Computed values

According to PBEsol, Sr₅Tl₃ in I4/mcm has a theoretical density of 5.77 g/cm³, an E_compound − E_competing phases of 28 meV/atom and an electronic density of states at the Fermi level N(E_F) of 1.12 per eV per atom.
According to the study of a defect (r²SCAN, against HSE06's band edges, with one trapped carrier's self-interaction removed), Zn on Al's site in CaAl2O4 in P21/c has a formation energy of the defect with the Fermi level at mid-gap, under growth conditions that favour it of 1.00 eV.
At the r²SCAN level, CeNi₂GeN in Cmcm shows a formation energy per atom of -0.85 eV atom⁻¹.
According to r²SCAN, a neutral vacant O site in perovskite InCrO₃ (O-rich conditions) has an energy of formation of 4.69 eV.
At the r²SCAN level, the ScIn₂Sn(212) surface in P4/mmm shows a WF of 3.94 eV.
According to r²SCAN+rVV10, In₂AsS in P4/mmm has a lowest antisite pair formation energy of 2.15 eV.
According to r²SCAN, the (110) surface of In7Ga24VN32 in P-43m has a surface energy per unit area of 1.76 J m⁻².
At the r²SCAN level, the Sr₂RuTaO₆(111̄) surface in C2/m shows a surface energy per unit area of 1.34 J m⁻².